Calculated properties

Al7InB2N4As6 (space group #6) / HSE06 hybrid DFT (remark: doubtful: it includes the strain energy of another functional's geometry) / energy of mixing ΔE_mix (reference states: In4BN2As3 and Al4BN2As3, both in space group R3m) 9.746 meV/atom